| formula | space group | case | theory | result |
|---|---|---|---|---|
| monoclinic BiSbNb2Cl16 | C2 | uniaxial [010] strain of +1% | PBE+D3(BJ) | strain energy 0.037 meV atom⁻¹; uniaxial stress (+ tensile, − compressive) 0.103 GPa |
| B3PAsSb | Cm | - | LDA | hole effective mass (harmonic mean over directions) 0.256 m₀ |
| hexagonal Nb2VRh9 | P63/mmc | - | PBE | lattice parameter along the a axis 5.489 Å; lattice parameter c 13.33 Å |
| orthorhombic CoCu | Pmmn | - | PET-OMat-S (machine-learned potential) | VRH shear modulus G 67.73 GPa; Hill-averaged Young's modulus 178.9 GPa; Poisson's ratio from the Hill-averaged bulk and shear moduli 0.320; polycrystalline P-wave velocity 5.345 km/s; S-wave velocity of the polycrystalline material 2.748 km/s; Debye temperature from elastic wave velocities 407.8 K |